Relaxed structures from a DFT study of P on As's site at the As core of the 90° Shockley partial in GaAs (F-43m)

They can include metastable forms and reference structures, such as a clean host or a free molecule. Learned potentials proposed many of the starting structures, and made any amorphous part.

The defect in the dipole's cell (As287Ga288P, charge -2), relaxed in r2SCAN:
576
Lattice="19.6274 -19.6999 0.0151 21.968 19.6999 -0.0305 0 0 16.0337" pbc="T T T"
As 10.973 -10.27 0.009
Ga 20.285 -9.436 0.003
As 20.32 -6.98 0.006
As 27.202 -6.983 0.003
Ga 22.638 -6.151 0.004
Ga 29.505 -6.184 0.018
Ga 8.595 -6.119 0.008
As 8.503 -3.661 0.009
As 22.752 -3.698 0.01
As 29.55 -3.742 0.017
Ga 3.812 -2.867 0.004
Ga 18.188 -2.874 0.002
Ga 25.068 -2.86 -0.002
As 18.526 -0.43 0.003
As 25.377 -0.418 0
Ga 1.115 0.414 0.012
Ga 20.848 0.416 -0.008
As 28.13 2.815 -0.004
As 35.435 2.815 -0.014
As 21.139 2.865 0
Ga 30.544 3.551 0.039
Ga 16.64 3.747 -0.001
Ga 23.475 3.697 -0.001
As 30.59 6.061 0.007
As 16.71 6.182 0
As 23.582 6.156 -0.003
Ga 32.921 6.932 -0.02
Ga 19.005 6.988 -0.005
Ga 25.913 6.972 0.001
As 19.024 9.435 -0.008
As 25.946 9.435 -0.008
Ga 14.428 10.218 0.01
Ga 21.321 10.261 -0.014
Ga 28.274 10.253 -0.003
As 14.402 12.654 0.038
As 21.282 12.716 -0.023
As 28.247 12.72 -0.017
Ga 23.584 13.541 -0.023
As 3.456 -0.415 0.071
Ga 7.909 0.4 0.052
Ga 31.858 -3.019 0.167
Ga 13.885 0.618 0.269
As 32.365 -0.627 0.599
Ga 11.641 0.611 1.301
As 34.669 -0.612 1.696
As 12.238 -3.571 1.848
Ga 12.176 -6.055 1.937
As 28.705 -0.457 1.948
As 10.966 2.933 1.892
Ga 8.702 7.018 1.943
As 16.979 -16.82 1.996
Ga 19.28 -15.988 2.005
As 19.167 -13.534 2.004
As 26.044 -13.503 1.985
Ga 14.459 -12.756 2.004
Ga 21.472 -12.714 2.005
As 14.46 -10.27 2.001
As 21.438 -10.26 2.005
As 28.305 -10.253 1.987
Ga 30.615 -9.5 1.998
Ga 9.814 -9.399 2.017
Ga 16.794 -9.439 2.009
Ga 23.74 -9.428 2.006
As 30.606 -7.078 2.004
As 16.835 -6.971 2.017
As 23.768 -6.979 2.008
As 9.827 -6.903 2.007
Ga 19.173 -6.157 2.013
Ga 26.074 -6.163 2.003
As 5.027 -3.671 2.016
As 19.296 -3.698 2.023
As 26.161 -3.712 2.003
Ga 35.095 -3.02 1.973
Ga 21.633 -2.863 2.013
Ga 28.469 -2.914 2.014
Ga 14.682 -2.812 1.978
As 21.919 -0.412 2.02
Ga 17.497 0.405 2.036
Ga 24.257 0.427 1.988
Ga 39.299 0.428 1.964
As 4.236 2.872 1.992
As 17.714 2.862 2.004
As 24.619 2.872 2.007
Ga 34.135 3.555 1.982
Ga 20.019 3.692 2.008
Ga 26.999 3.669 2.004
Ga 6.489 3.756 1.956
Ga 13.209 3.822 1.967
As 20.128 6.149 2.001
As 27.079 6.139 2.005
As 34.09 6.062 1.979
As 13.268 6.241 1.997
Ga 29.435 6.923 2.017
Ga 15.574 6.984 2.003
Ga 22.437 6.981 2.001
As 15.581 9.418 2.009
As 22.473 9.441 1.994
As 29.462 9.418 1.999
Ga 17.872 10.238 1.998
Ga 24.787 10.269 1.994
As 17.835 12.683 1.989
As 24.762 12.73 1.985
Ga 20.119 13.52 1.983
Ga 27.081 13.567 1.99
As 20.014 15.971 1.968
Ga 22.29 16.813 1.969
As 21.981 19.271 1.98
Ga 32.893 -6.298 2.09
Ga 7.347 -2.792 2.056
As 15.205 -0.402 2.061
Ga 4.653 0.424 2.059
As 31.688 2.742 2.096
As 32.852 -3.875 2.191
As 7.036 -0.337 2.198
Ga 30.984 0.357 2.36
As 11.753 -0.361 3.631
Ga 35.692 0.399 3.817
Ga 11.191 -2.751 3.909
As 38.087 -0.432 3.889
Ga 27.642 0.388 3.942
Ga 9.855 3.805 3.922
As 9.844 6.236 3.94
As 20.437 -16.825 4.009
Ga 22.728 -15.995 4.015
As 15.67 -13.549 4.003
As 22.616 -13.544 4.01
Ga 17.992 -12.723 4.007
Ga 24.907 -12.718 4.005
As 10.977 -10.269 4.015
As 17.968 -10.263 4.008
As 24.864 -10.273 4.007
Ga 27.16 -9.471 3.998
Ga 13.3 -9.394 3.997
Ga 20.287 -9.442 4.009
As 20.326 -6.985 4.011
As 27.157 -7.041 4.007
As 13.32 -6.903 3.978
Ga 29.468 -6.327 4.008
Ga 22.64 -6.153 4.01
Ga 15.677 -6.114 4.019
Ga 8.673 -6.005 4.018
As 29.45 -3.916 4.001
As 36.237 -3.766 3.995
As 22.757 -3.699 4.012
As 15.772 -3.647 4.032
As 8.7 -3.496 4.024
Ga 3.788 -2.879 4.01
Ga 18.155 -2.854 4.026
Ga 25.074 -2.873 4.007
As 3.453 -0.423 4.013
As 25.33 -0.42 4.004
Ga 1.137 0.42 3.99
Ga 14.051 0.395 4.049
As 28.139 2.822 4.031
As 35.41 2.846 3.967
As 14.281 2.87 3.957
As 21.146 2.869 4.015
As 7.571 3 3.986
Ga 16.579 3.677 4.002
Ga 23.48 3.703 4.009
Ga 37.744 3.689 3.961
As 16.681 6.131 4.004
As 23.592 6.165 4.005
Ga 32.933 6.934 3.993
Ga 12.135 7.021 4.001
Ga 18.981 6.956 4.004
Ga 25.925 6.988 4.004
As 12.128 9.446 4.006
As 19.012 9.408 3.998
As 25.968 9.458 3.997
Ga 14.441 10.191 4.023
Ga 21.31 10.246 3.998
Ga 28.302 10.294 3.996
As 14.427 12.615 4.05
As 21.275 12.701 3.988
As 28.307 12.781 3.988
Ga 16.689 13.485 3.996
Ga 23.575 13.529 3.987
As 23.462 15.983 3.976
Ga 18.852 16.816 3.958
As 18.5 -0.41 4.091
Ga 20.842 0.418 4.052
Ga 30.566 3.59 4.099
As 30.591 6.084 4.051
Ga 31.668 -3.052 4.194
Ga 8.072 0.611 4.285
As 31.143 -0.648 4.692
Ga 10.309 0.602 5.325
As 28.874 -0.616 5.797
As 34.805 -0.482 5.867
Ga 39.245 0.413 5.914
As 10.937 2.926 5.904
As 16.953 -16.829 6.002
Ga 19.264 -16.001 6.011
As 19.156 -13.544 6.015
As 26.042 -13.501 6.023
Ga 14.501 -12.711 6.009
Ga 21.464 -12.724 6.016
As 21.43 -10.267 6.016
As 28.307 -10.255 6.002
As 14.482 -10.24 5.998
Ga 30.61 -9.476 6.028
Ga 9.816 -9.399 6.02
Ga 16.813 -9.428 6.011
Ga 23.732 -9.439 6.01
As 16.853 -6.967 6.009
As 23.757 -6.99 6.017
As 30.602 -7.05 6.036
As 9.827 -6.905 6.021
Ga 19.188 -6.154 6.016
Ga 26.065 -6.194 6.016
Ga 12.173 -6.056 6.003
As 5.002 -3.702 6.006
As 19.317 -3.699 6.016
As 26.131 -3.749 6.02
As 12.226 -3.567 6.003
Ga 28.436 -3.019 5.996
Ga 21.656 -2.865 6.022
Ga 35.08 -2.945 5.983
Ga 7.307 -2.812 6.007
As 21.981 -0.418 6.036
Ga 24.306 0.432 6.031
As 4.231 2.878 6.008
As 17.691 2.862 6.016
As 24.618 2.88 6.019
Ga 13.228 3.717 5.971
Ga 20.01 3.683 6.015
Ga 26.98 3.689 6.01
Ga 34.228 3.674 6.014
Ga 6.495 3.759 6.015
As 20.121 6.144 6.011
As 34.15 6.143 5.995
As 13.253 6.166 5.992
As 27.076 6.155 6.013
Ga 8.707 7.008 5.962
Ga 15.556 6.95 6.009
Ga 22.434 6.973 6.009
Ga 29.422 6.964 6.03
As 15.579 9.387 6.02
As 22.469 9.432 6.003
As 29.456 9.444 6.009
Ga 17.869 10.22 6
Ga 24.784 10.255 6.001
As 17.841 12.666 5.99
As 24.752 12.714 5.991
Ga 20.118 13.528 5.987
Ga 27.068 13.543 5.987
As 20.01 15.985 5.969
Ga 22.289 16.824 5.976
As 21.977 19.284 5.954
Ga 32.904 -6.298 6.061
As 32.872 -3.871 6.115
Ga 14.638 -2.783 6.059
As 6.753 -0.402 6.09
Ga 4.474 0.414 6.05
Ga 17.316 0.416 6.088
As 31.904 2.809 6.108
As 14.922 -0.332 6.204
Ga 32.564 0.416 6.35
As 10.199 -0.387 7.634
Ga 10.813 -2.775 7.909
Ga 35.915 0.365 7.862
Ga 9.869 3.776 7.924
As 20.426 -16.827 8.019
Ga 22.716 -15.996 8.021
As 15.674 -13.54 8.017
As 22.62 -13.538 8.021
Ga 17.994 -12.715 8.022
Ga 24.902 -12.674 8.015
As 10.98 -10.258 8.027
As 17.968 -10.253 8.021
As 24.878 -10.231 8.017
Ga 13.312 -9.421 8.008
Ga 20.288 -9.434 8.022
Ga 27.182 -9.426 8.006
As 20.328 -6.975 8.025
As 27.204 -6.982 8.021
As 13.354 -6.946 7.986
Ga 29.51 -6.188 8.039
Ga 8.595 -6.119 8.026
Ga 15.703 -6.142 8.016
Ga 22.648 -6.148 8.026
As 36.233 -3.793 7.974
As 8.503 -3.661 8.028
As 15.832 -3.685 8.014
As 22.773 -3.69 8.029
As 29.564 -3.738 8.036
Ga 3.81 -2.867 8.021
Ga 18.195 -2.87 8.026
Ga 25.101 -2.861 8.032
As 18.539 -0.426 8.029
As 25.515 -0.42 7.968
As 38.226 -0.44 7.952
Ga 1.106 0.413 8.028
Ga 20.868 0.415 8.028
Ga 27.917 0.408 7.974
As 35.435 2.811 7.998
As 7.627 2.881 7.996
As 21.143 2.867 8.022
As 28.187 2.854 7.99
As 14.355 3.002 8.008
Ga 16.638 3.75 8.02
Ga 23.478 3.698 8.025
Ga 37.741 3.697 7.992
As 30.601 6.099 8.024
As 9.837 6.21 7.962
As 16.708 6.184 8.02
As 23.583 6.156 8.017
Ga 32.937 6.948 8.004
Ga 12.134 6.991 7.994
Ga 19.002 6.991 8.014
Ga 25.916 6.968 8.021
As 12.128 9.422 8.008
As 19.022 9.437 8.011
As 25.947 9.432 8.01
Ga 14.435 10.19 8.021
Ga 21.32 10.264 8.005
Ga 28.273 10.256 8.016
As 14.417 12.616 8.042
As 21.281 12.718 7.995
As 28.247 12.722 8.001
Ga 16.69 13.467 7.986
Ga 23.583 13.543 7.995
As 23.475 15.998 7.983
Ga 18.851 16.798 7.975
As 3.45 -0.415 8.087
Ga 7.909 0.399 8.07
Ga 30.594 3.608 8.074
Ga 31.886 -3.029 8.172
Ga 13.881 0.62 8.289
As 32.421 -0.634 8.574
Ga 11.639 0.612 9.32
As 34.703 -0.621 9.731
As 12.239 -3.57 9.865
As 10.965 2.934 9.911
As 16.972 -16.825 10.017
Ga 19.274 -15.99 10.025
As 19.166 -13.535 10.024
As 26.043 -13.5 10.004
Ga 14.461 -12.756 10.024
Ga 21.472 -12.713 10.023
As 14.464 -10.269 10.019
As 21.442 -10.257 10.023
As 28.303 -10.247 10.008
Ga 30.607 -9.48 10.025
Ga 9.816 -9.397 10.037
Ga 16.798 -9.437 10.027
Ga 23.745 -9.422 10.026
As 30.598 -7.055 10.04
As 16.842 -6.967 10.034
As 23.78 -6.971 10.028
As 9.828 -6.902 10.025
Ga 19.181 -6.152 10.032
Ga 12.177 -6.053 9.955
Ga 26.088 -6.149 10.028
As 5.025 -3.671 10.034
As 19.314 -3.692 10.04
As 26.195 -3.698 10.035
Ga 35.095 -3.036 9.989
Ga 21.658 -2.857 10.035
Ga 14.683 -2.811 9.996
As 22 -0.411 10.027
Ga 24.381 0.413 10.01
Ga 39.271 0.42 9.982
As 4.235 2.874 10.01
As 17.714 2.866 10.023
As 24.644 2.867 10.018
Ga 34.128 3.547 10.005
Ga 20.019 3.696 10.026
Ga 27.022 3.65 10.036
Ga 6.488 3.759 9.974
Ga 13.208 3.823 9.985
As 27.091 6.128 10.017
As 34.097 6.059 9.997
As 13.267 6.242 10.017
As 20.127 6.152 10.018
Ga 29.439 6.934 10.042
Ga 8.7 7.023 9.963
Ga 15.573 6.986 10.025
Ga 22.437 6.983 10.02
As 15.58 9.419 10.033
As 22.472 9.442 10.012
As 29.462 9.425 10.018
Ga 17.868 10.244 10.015
Ga 24.787 10.269 10.011
As 17.829 12.689 10.008
As 24.761 12.73 10.003
Ga 20.113 13.524 10
Ga 27.079 13.567 10.008
As 20.005 15.975 9.984
Ga 22.282 16.815 9.985
As 21.963 19.272 9.99
Ga 32.904 -6.332 10.077
Ga 28.511 -2.899 10.057
Ga 7.344 -2.792 10.074
As 28.812 -0.451 10.051
As 15.205 -0.4 10.077
Ga 4.648 0.424 10.075
Ga 17.496 0.408 10.052
As 31.697 2.75 10.104
As 32.874 -3.934 10.169
As 7.032 -0.337 10.215
Ga 31.106 0.334 10.372
As 11.751 -0.362 11.648
Ga 11.19 -2.752 11.925
As 38.086 -0.431 11.926
Ga 35.662 0.359 11.882
Ga 9.854 3.808 11.939
As 20.437 -16.823 12.026
Ga 22.728 -15.99 12.032
As 15.665 -13.56 12.022
As 22.622 -13.536 12.027
Ga 17.987 -12.727 12.026
Ga 24.913 -12.703 12.023
As 10.98 -10.273 12.033
As 17.968 -10.265 12.026
As 24.879 -10.253 12.026
Ga 13.3 -9.396 12.014
Ga 20.289 -9.44 12.027
Ga 27.175 -9.432 12.018
As 20.334 -6.983 12.029
As 27.192 -6.994 12.031
As 13.322 -6.904 11.994
Ga 29.492 -6.202 12.042
Ga 15.678 -6.113 12.035
Ga 22.65 -6.145 12.031
Ga 8.672 -6.005 12.036
As 36.23 -3.76 12.024
As 22.783 -3.692 12.033
As 15.775 -3.646 12.046
As 8.699 -3.496 12.041
Ga 3.783 -2.878 12.026
Ga 18.16 -2.853 12.037
Ga 25.107 -2.857 12.048
As 3.445 -0.422 12.027
As 25.44 -0.417 12.043
Ga 1.125 0.419 12.004
Ga 20.866 0.415 12.045
As 35.391 2.819 11.991
As 14.281 2.87 11.973
As 21.154 2.867 12.024
As 7.571 3.001 12.003
Ga 16.578 3.681 12.019
Ga 23.492 3.694 12.024
Ga 37.721 3.674 11.983
As 16.68 6.136 12.026
As 9.844 6.24 11.957
As 23.597 6.159 12.017
Ga 32.935 6.927 12.012
Ga 12.134 7.028 12.018
Ga 18.98 6.96 12.021
Ga 25.93 6.981 12.017
As 19.01 9.413 12.015
As 12.128 9.453 12.023
As 25.97 9.453 12.01
Ga 14.439 10.205 12.046
Ga 21.308 10.249 12.015
Ga 28.302 10.293 12.016
As 21.27 12.704 12.005
As 28.307 12.781 12.006
Ga 16.681 13.496 12.016
Ga 23.571 13.531 12.003
As 23.456 15.985 11.992
Ga 18.846 16.823 11.98
As 29.525 -3.774 12.073
Ga 31.786 -2.923 12.135
P 32.234 -0.664 12.097
As 18.516 -0.41 12.095
Ga 14.05 0.395 12.063
As 28.155 2.818 12.06
Ga 30.562 3.587 12.113
As 30.596 6.083 12.066
As 14.418 12.629 12.072
Ga 27.813 0.351 12.156
Ga 8.071 0.612 12.301
Ga 10.308 0.603 13.341
Ga 39.252 0.407 13.937
As 10.938 2.927 13.92
As 16.95 -16.833 14.02
Ga 19.259 -16.001 14.027
As 19.158 -13.543 14.031
As 26.044 -13.496 14.039
Ga 14.484 -12.728 14.024
Ga 21.466 -12.718 14.032
As 14.474 -10.253 14.014
As 21.437 -10.261 14.033
As 28.311 -10.245 14.018
Ga 30.61 -9.454 14.039
Ga 9.815 -9.403 14.036
Ga 16.806 -9.435 14.027
Ga 23.74 -9.424 14.027
As 16.849 -6.973 14.024
As 23.775 -6.973 14.036
As 30.605 -7.026 14.048
As 9.826 -6.908 14.037
Ga 19.184 -6.157 14.03
Ga 12.172 -6.057 14.018
Ga 26.083 -6.149 14.035
As 5.001 -3.702 14.021
As 19.313 -3.702 14.027
As 12.226 -3.569 14.018
Ga 21.652 -2.867 14.031
Ga 35.086 -2.915 14.02
Ga 7.306 -2.812 14.023
As 34.816 -0.469 13.982
As 21.974 -0.421 14.037
Ga 24.299 0.421 14.025
As 4.232 2.879 14.024
As 17.693 2.86 14.029
As 24.622 2.873 14.033
Ga 34.186 3.623 14.03
Ga 13.229 3.717 13.986
Ga 20.013 3.681 14.024
Ga 26.988 3.691 14.037
Ga 6.496 3.763 14.031
As 20.123 6.142 14.023
As 34.134 6.108 14.015
As 13.254 6.166 14.005
As 27.074 6.156 14.03
Ga 8.708 7.016 13.977
Ga 15.554 6.96 14.03
Ga 22.437 6.97 14.02
Ga 29.423 6.954 14.048
As 15.574 9.4 14.045
As 22.469 9.43 14.016
As 29.456 9.438 14.026
Ga 17.867 10.225 14.019
Ga 24.784 10.253 14.014
As 17.836 12.67 14.009
As 24.752 12.713 14.005
Ga 20.113 13.529 14.006
Ga 27.067 13.543 14.003
As 20.005 15.985 13.99
Ga 22.285 16.824 13.995
As 21.983 19.284 13.978
Ga 32.898 -6.246 14.081
As 32.865 -3.823 14.127
As 26.192 -3.706 14.052
Ga 14.637 -2.784 14.072
Ga 28.476 -2.802 14.054
As 29.081 -0.458 14.069
As 6.752 -0.401 14.105
Ga 4.472 0.415 14.063
Ga 17.319 0.415 14.091
As 31.855 2.742 14.108
As 14.924 -0.333 14.214
Ga 32.392 0.297 14.2
As 10.199 -0.387 15.649
Ga 10.813 -2.776 15.924
Ga 27.737 0.355 15.89
Ga 35.956 0.383 15.907
Ga 9.87 3.777 15.939
As 20.428 -16.827 16.034
Ga 22.718 -15.995 16.037
As 15.673 -13.538 16.033
As 22.621 -13.538 16.036
Ga 17.993 -12.715 16.037
Ga 24.903 -12.673 16.031
As 17.965 -10.254 16.036
As 24.878 -10.231 16.033
Ga 13.305 -9.429 16.022
Ga 27.182 -9.425 16.022
As 13.35 -6.952 16.001
Ga 15.698 -6.146 16.031
As 36.233 -3.795 16.001
As 15.827 -3.689 16.028
As 38.251 -0.44 15.99
As 7.628 2.882 16.011
As 14.356 3 16.023
Ga 37.739 3.703 16.006
As 9.839 6.212 15.975
Ga 12.137 6.991 16.005
As 12.131 9.422 16.012
Ga 16.688 13.469 16.01
As 23.477 15.996 15.999
Ga 18.851 16.796 16.002
